Simulation summary

Rb₂AgCoCl₆ (space group Fm-3m), S_Cl, substitution level 1/24 by DFT-PBEsol (remark: doubtful) => energy of substitution 1.83 eV
ZrTiTe4 (space group P2/m), Ge substituting for Te (next to 1 Ti and 2 Zr), 1 in 16 by DFT (LDA) (remark: doubtful: it includes the strain energy of another functional's geometry) => energy of substitution 1.92 eV
ScInTe₂ (space group R3m), As_Te (site 1 of 2), substitution level 1/14 by DFT-r2SCAN => energy of substitution 0.77 eV
ordered ZnS₀.₅Se₀.₂₅Te₀.₂₅ (space group I-4), As_Se, substitution level 1/5 by DFT-r2SCAN => energy of substitution 2.12 eV